DFT results

crystal, symmetry, theory, total magnetic moment per atom [μB per atom]
rubidium perrhenate, "I-4, #82", r2SCAN, 0.0
PtSc6Cl10, "C2/m, #12", r²SCAN+rVV10, 0.1
Ga11P9Se2S, "I2_12_12_1, #24", HSE06, 0.0
LaPt2Cd2, "I4/mmm, #139", PBEsol, 0.0
Pd3PtIn4, Im-3m, r2SCAN, 0.0
CuGaBr4, P-42c, r2SCAN, 0.0
sodium tetrafluoroaurate, "P4/mcc, #124", r2SCAN, 0.0
potassium germyl, "R3m, #160", r2SCAN, 0.0